Simulation summary

hexagonal Pd4In (P-6m2); r²SCAN; calculated bandgap 0.00 eV
tetragonal GeZnTe2 (I4/mcm), lattice fixed to that of SnZnTe2; GGA-PBE; calculated bandgap 0.00 eV